Task: estimate the r²SCAN result for an In atom (bonded to 5 O; 3.59 Å from the defect) at an O vacancy with one H 2.6 Å away (charge -1; as H on metal; the missing O was bonded to 3 In and 1 Zn; the metals nearest to the vacant site are In at 1.8 Å, Zn at 2.3 Å, In at 2.3 Å, In at 2.6 Å and Zn at 2.8 Å) in amorphous In-Ga-Zn oxide (In:Ga:Zn = 2:1:3) (remark: such values missed their lab check, which had only other elements; a learned potential made the glass; it may ionize in a larger cell; metals trap two of the electrons, and in HSE06 such forms are almost never as stable as charge +1).
Answer: ¹¹⁵In quadrupolar coupling constant C_Q 222 MHz and quadrupole asymmetry parameter η 0.76

Q: What does HSE06 on r2SCAN geometries give for Ge-substituted AlP (F-43m, Al-site dopant fraction 6.25%, dopant concentration 1.5×10²¹ cm⁻³) (neutral dopants in a periodic supercell, undoped r2SCAN lattice parameters, without SOC) (remark: this method missed its lab check)?
A: The calculated electron-induced band gap change in the pristine host (jellium model, equal carrier density) is -0.074 eV, the optical effective mass of the undoped host with the same number of electrons added in a jellium background is 0.433 m_0 and the bare plasma frequency ω_p of the dopant-free host with equally many electrons in jellium is 2.20 eV.

Q: What does r2SCAN+rVV10 give for γ-InSe (R3m) with 2 at.% of the Se sublattice occupied by Br (3.4×10^20 cm^-3) (bulk layered crystal, periodic array of neutral dopants, site beside 3 In (in its layer's upper half, along z), at the undoped r2SCAN+rVV10 lattice, a competing form, site symmetry m) (remark: not checked against measurements)?
A: The relative energy ΔE with respect to the lowest-energy configuration of site symmetry 3m is 0.05 eV, the average distance from Br to its nearest neighbors is 2.962 Å, the smallest first-neighbour distance around bromine is 2.728 Å, the maximum nearest-neighbor (NN) distance d_max of Br is 3.430 Å, the Br off-center displacement is 0.19 Å and the net magnetisation per impurity atom is 1 μB.

Q: What does ωB97M-V//ωB97X-D3(BJ) give for the gas-phase dissociation BMe2(NiPr2)⁺ → BMe2⁺ + NiPr2 (remark: not checked against measurements)?
A: The dissociation energy at 0 K is 3.14 eV.

Q: What does rev-vdW-DF2 give for an adlayer of Me-amd on Al/Ru-terminated RuAl(110) (1.77 nm² cell, Me-amd: N,N'-dimethylacetamidinate)?
A: The work function at a coverage of 0.6 per nm² is 4.20 eV, the average net Bader charge on each adsorbate at 0.6 nm^-2 is -0.36 e, the work function at a coverage of 1.1 per nm² is 3.73 eV, the average net Bader charge on each adsorbate at 1.1 nm^-2 is -0.41 e, the work function at a coverage of 1.7 per nm² is 3.39 eV and the average net Bader charge on each adsorbate at 1.7 nm^-2 is -0.44 e.

Q: What does r²SCAN give for an O atom (bonded to 4 Zn at 1.91 to 2.08 Å) in amorphous ternary oxide containing gallium and zinc in a mole ratio of 1 to 5 (pristine, quenched model 3) (remark: such values missed their lab check; a learned potential made the glass)?
A: The oxygen-17 quadrupolar coupling C_Q is -2.66 MHz and the quadrupole asymmetry parameter η is 0.58.

Q: What does r²SCAN give for an extra Ni atom in amorphous Hf2Si2O5N2 (charge +2, Fermi level at mid-gap, mean over cells' lowest sites) (remark: not checked against measurements; a learned potential made the glass)?
A: The incorporation energy with respect to bulk Ni is 1.41 eV and the solution energy with a gas-phase Ni atom as reference is -3.18 eV.

Q: What does r2SCAN+rVV10 give for the reaction Br* + H* → HBr(g) (recombinative desorption) at neighbouring atoms of two dimers in one row (Ge-Br and Sn-H) on H/Ge(001)-(2×1), H-covered everywhere but the reaction site (2.56 nm² surface cell)?
A: The ZPE correction to the reaction energy, with separated products as the final state is -0.05 eV.

Task: estimate the optB86b-vdW on r2SCAN geometries result for vacancy-assisted titanium migration in trimolybdenum silicide (Mo3Si) (#223) (Mo-substitutional, in a pair with V_Mo, rich limits at Δμ_i = 0 or zero vacancy formation energy, whichever is reached first, without other compounds) (remark: the same calculation in r2SCAN missed its lab check; diffusion in real samples may be far faster).
Answer: E_a for diffusion, equilibrium c_v, Mo-rich 5.22 eV and E_a for diffusion, equilibrium c_v, Si-rich 4.82 eV

Task: estimate the DD-PBE0 on HSE06 geometries result for an oxygen–hafnium defect pair (O(i)–Hf(La)) in A-lanthanum sesquioxide (charge +2, spin 1/2, about C1 symmetry, nucleus: La with 7 O at 2.32 to 2.73 Å, 2.65 Å from the atom with the most spin).
Answer: net spin within the atom's Voronoi cell 0.009 electrons

Q: What does r²SCAN give for an O atom (bonded to 3 In at 2.00 to 2.12 Å) in amorphous ternary oxide containing indium and zinc in a mole ratio of 5 to 1 (pristine, quenched model 4) (remark: such values missed their lab check; a learned potential made the glass)?
A: The oxygen-17 quadrupolar coupling C_Q is 4.25 MHz and the quadrupole asymmetry parameter η is 0.67.

Q: What does r²SCAN give for Mn on Si's site in 4H-SiC (P63mc) (4H polytype, quasi-cubic (k) Si site, charge -1, 4 unpaired electrons) (remark: rough, as its electronic state depends on the k-points)?
A: The Mn displacement from the ideal lattice site is 0.01 Å.